| Compound | Case | Functional | Remark | Electron affinity χ [eV] |
|---|---|---|---|---|
| gallium monosulfide | freestanding sheet | DFT-PBEsol | - | 3.76 |
| germanium(II) selenide | freestanding sheet, same cell size and shape as SnSe | HSE06@PBE | - | 3.68 |
| In2Ga2SSe3 | freestanding sheet, -1.5% equibiaxial in-plane strain | RPBE | doubtful | 3.58 |
| Mo2S3Se | freestanding sheet | DFT-PBEsol | doubtful | 3.88 |
| SnPtS2Te2 | freestanding sheet | DFT-r2SCAN | doubtful | 4.29 |
| Hf2Zr3S10 | freestanding sheet, -1.2% equibiaxial in-plane strain | DFT-PBE | - | 5.29 |
| gallium monoselenide | freestanding sheet | PBE+D3 | - | 3.57 |
| GeS | sheet, +1.5% uniaxial strain along a shortest lattice vector | HSE06@PBE | - | 3.05 |
| WMoSe4 | freestanding sheet | DFT-PBE | - | 3.74 |
| Al2SeS | freestanding sheet | DFT-PBEsol | doubtful | 3.63 |
| PbMgO2 | freestanding sheet | DFT-PBE | - | 2.03 |
| Li3ScGa2S6 | freestanding sheet | DFT-PBE | - | 4.52 |
| WMo2S4TeSe | freestanding sheet, +1.5% equibiaxial in-plane strain | DFT-PBEsol | doubtful | 3.83 |
| MnSb2F12 | freestanding sheet | DFT-PBEsol | - | 6.17 |
| B2PN | freestanding sheet | LAK | - | 2.93 |
| HfPtSSe3 | sheet | DFT-PBE | doubtful | 4.82 |
| TiSTe | sheet, +2% biaxial strain in its plane | DFT-r2SCAN | doubtful | 4.98 |
| SnAsSe3 | freestanding sheet, uniaxial ΔL/L0 = +4.8% along the in-plane direction orthogonal to a shortest lattice vector | DFT-PBE | - | 4.51 |
| InGaS2 | sheet | revTPSS | doubtful | 4.31 |
| CrMoO6 | freestanding sheet, +0.5% equibiaxial in-plane strain | DFT-PBEsol | doubtful | 7.45 |
| SnSSe | freestanding sheet | rSCAN | doubtful | 5.42 |
| YGe2SbS5 | freestanding sheet | HSE06@PBE | doubtful | 4.63 |
| tin(II) selenide | freestanding sheet, +2% equibiaxial in-plane strain | WC | - | 3.67 |
| Mo2SSe3 | sheet, -1.5% biaxial strain in its plane | PBE0@PBE | doubtful | 3.27 |
| platinum(IV) selenide | freestanding sheet, same cell size and shape as ZrSe2 | DFT-PBEsol | - | 4.40 |
| W2S3Se | freestanding sheet, uniaxial Δa/a0 = +1.5% at fixed transverse dimensions, with a the shortest lattice vector | DFT (LDA) | doubtful | 3.87 |
| Ge2PtS3Se3 | freestanding sheet, +2% equibiaxial in-plane strain | DFT-PBE | doubtful | 5.02 |
| CdZnF4 | freestanding sheet, uniaxial Δa/a0 = +3.6% at fixed transverse dimensions, with a the shortest lattice vector | PBE+SOC | - | 4.64 |
| ZrSnS4 | freestanding sheet, uniaxial ΔL/L0 = +2.4% along the in-plane direction orthogonal to a shortest lattice vector | rev-vdW-DF2 | - | 6.60 |
| molybdenum(IV) selenide | freestanding sheet | r²SCAN+rVV10+SOC | - | 4.02 |
| MgGeBr6 | freestanding sheet | DFT (LDA) | - | 5.60 |
| ZrSeTe | sheet, +2% biaxial strain in its plane | DFT-PBE | - | 4.82 |